Computed values

orthorhombic Ga$_2$NiLa (Cmmm, no. 65), at 9 GPa by DFT-PBEsol -> volume 17.7 Å³ per atom
monoclinic MnCrB$_8$ (C2/m, no. 12), ε$_{biax}$ = +0.5% in the (001) plane by DFT-PBEsol -> magnetic moment 0.05 Bohr magnetons per atom